RPBE run on B diffusion along the Σ13 (31-40)[0001] symmetric tilt grain boundary in hcp Ru (remark: the same calculation in r2SCAN missed its lab check) finished: migration barrier of the interstitial B (along [0001]) = 1.08 eV, migration barrier of the interstitial B (along [5-720]) = 2.18 eV
PBEsol on rescaled r2SCAN geometries run on orthorhombic AlCu3 in Pmmn, orthorhombic, suspended 0.76 nm diameter [100]-oriented nanowire, repeat unit Al4Cu12 (16 atoms), axes chosen so that a is shorter than b finished: density of states at the Fermi level = 0.237 states/(eV atom)
binary-encounter-Bethe (BEB) theory on G0W0 levels//ωB97X-D3(BJ) run on gaseous GeH2Ph, name: dihydrido(phenyl)germanium (remark: not checked against measurements) finished: electron energy at the peak of the ionization cross section = 66 eV
r2SCAN ΔSCF on r2SCAN+rVV10 geometries run on bare Mo(110), surface Mo atom (bonded to H and 10 Mo; level with the adsorbate-free surface's top heavy atom; one of 2 alike) beside reacted SiH2(NHtBu)2 (split into C8H21N2Si (on Mo) and H (on Mo)), coverage 0.65 per nm² (remark: its lab check passed, but had no case like this; other products may be lower) finished: core-level Mo 3d5/2 binding energy (from the Fermi level, calibrated to one measured line) = 227.72 eV, core-level Mo 3d5/2 binding-energy shift (relative to the substrate's own line) = -0.18 eV, initial-state part of the Mo 3d5/2 shift (relative to the substrate's own line) = -0.08 eV, final-state (screening) part of the Mo 3d5/2 shift (relative to the substrate's own line) = -0.10 eV
r2SCAN on r2SCAN+rVV10 geometries run on F/a-HfO2 at 6.7 F atoms nm⁻², O atom (bonded to C, and to Hf of the surface) of intact adsorbed Mo(CO)6, coverage 0.84 × 10¹⁴ cm⁻² (remark: one small patch, and a learned potential made the glass; the surface is metastable, as it has a lower form) finished: Bader charge of O (ground state) = -1.20 e, Bader charge of O (with the core hole, counting its charge) = -0.73 e, adsorbate's gain of Bader electrons with the core hole (which overstates the charge transfer) = 0.08
PBEsol run on zinc telluride, substitutional N on the Te site, in the q = -1 charge state finished: on-site force constant of N (in any direction) = 12.7 eV/Å²
r2SCAN+rVV10 run on HSi(NMe2)3 on the clean Cu(100) surface, molecular adsorbate, areal density 0.99 nm⁻² finished: deformation energy of the surface = 0.14 eV, deformation energy of the adsorbate = 0.65 eV, interaction energy of the deformed adsorbate and surface = -2.17 eV, nonlocal dispersion term of the adsorption energy = -0.84 eV
PBE0-D3(BJ)/SMD//B3LYP-D4 run on aqueous-phase Si–H scission of Si(OH)3-H by the NH2O⁻ ion, with 3 extra explicit water molecules and 1 M etchant, via an associative route other than the lowest route identified (remark: this method missed its lab check) finished: Gibbs energy barrier at 25 °C (largest rise from the reactants or any minimum reached first) = 74.0 kJ/mol
RPBE//rev-vdW-DF2 run on H loss from cyclo[CH(O)CHCHCHCH]* to the surface, giving cyclo[CCHCH(O)CHCH]* + H*, on Ir(100) (remark: not checked against measurements) finished: reaction energy (each species adsorbed separately) = 0.40 eV
r2SCAN on HSE06 geometries run on zinc-blende GaAs in F-43m, Be on Ga's site next to a vacancy of As, charge +1, spin 1/2, about Cs symmetry, nucleus: As with 4 Ga at 2.45 to 2.47 Å, 2.45 Å from the atom with the most spin (remark: this charge is never the stable one) finished: quadrupole coupling eQVzz/h of ⁷⁵As = 20.7 MHz, net spin on the atom (in its Voronoi cell) = 0.048 electrons
HSE06 run on aluminum nitride, Zn–Be complex (Zn_{Al}–Be_{Al}), charge +1, spin 3/2, about Cs symmetry, nucleus: Al with 4 N at 1.87 to 1.89 Å, 1.89 Å from the atom with the most spin (remark: a lower, rearranged state exists; a state with opposed spins is lower; the ground state is unsure; the isotropic part lacks core polarization) finished: isotropic ²⁷Al hyperfine coupling a = -7.94 MHz, axial ²⁷Al hyperfine coupling b (A∥ = a + 2b) = 0.30 MHz
PBEsol run on Co at the Mo(110)/TaN(0001) coincidence interface with N-terminated WC-type TaN, solute coverage 1 atom per 1.05 nm², 15:14 coincidence cell, 0.4° rotation, TaN strained 1.4% and -0.7% (remark: the same calculation in r2SCAN missed its lab check; an idealized interface, with no sites tried inside the TaN; the fracture surfaces are metastable) finished: Rice-Wang change in the work of separation per solute atom (negative if embrittling) (solute on the Mo fracture surface) = -0.61 eV